{"formula": "Ag7Al", "sg": "I4/mmm", "xc": "GFN1-xTB (tight binding)", "bulk modulus [GPa]": 99}
{"formula": "CoNiAl2", "sg": "P4/mmm", "xc": "HSE06", "remark": "doubtful: the reference from which the result counts may be unsound", "formation energy [eV per atom]": -0.57}